When LiHoGe2Te4 [Pbam] is calculated with r²SCAN+rVV10, the volume is 28 Å³/atom. We ran DFT (r2SCAN) on FeAl (iron monoaluminide) [P4/mmm] (elements: metals) and found that its energy of the cheapest swap of two unlike atoms is 1.08 eV. We ran r²SCAN+U on Mn2InSbO6 [R3] and found that its volume is 12 Å³/atom. We ran HSEsol on the bismuth magnesium cadmium telluride Bi2Mg16Cd7Te23 [P1] and found that its volume is 34 Å³/atom.